Simulation summary

GeSeS [P21/c], N on Se's site by HSE → (0/−1) level relative to the valence band maximum 1.17 eV, (0/−1) level's depth below the conduction band minimum 1.44 eV
4H-silicon carbide, interstitial B atom by r2SCAN with HSE06 band edges (remark: further charges may be stable) → number of singly occupied orbitals in the +3 charge state 0.00, number of singly occupied orbitals in the +2 charge state 1, number of singly occupied orbitals in the +1 charge state 0.00
VCa2O4 [Pbam, No. 55], (0 1 0) face, top layer CaO, then O by r2SCAN+U → outward relaxation of surface Ca atoms relative to the slab center -0.24 Å, outward relaxation of surface O atoms relative to the slab center -0.05 Å
Ba2PdGa10 [I4/mmm], (001) surface, ending in half a plane of Ba over Ga by r²SCAN → mean specific surface energy 0.98 J/m², mean tensile surface stress averaged over in-plane directions 0.9 N/m
AgSnO5P [C2/c, No. 15], substitutional Cr impurity at the Sn site, chemical potentials set by the host's decomposition products by r2SCAN with HSE06 band edges (remark: further charges may be stable) → defect formation enthalpy with the Fermi energy at midgap 0.39 eV
β-iron monoboride, neutral Fe monovacancy, μ_Fe at the Fe-rich limit by r²SCAN → unrelaxed formation energy E_f 1.97 eV, net moment change 3.4 μB
ZnHgS2 [Pmn21, No. 31], interstitial S by HSE (remark: further charges may be stable) → (+2/0) level relative to the valence band maximum 0.49 eV, (+2/0) level's depth below the conduction band minimum 1.00 eV
Al5Ni2Ba [Immm, No. 71], (0 1 1) face, top layer Ba, then Al and, on the other side, top layer Al, then Ni by r²SCAN → mean specific surface energy 1.32 J/m², mean tensile surface stress averaged over in-plane directions 0.4 N/m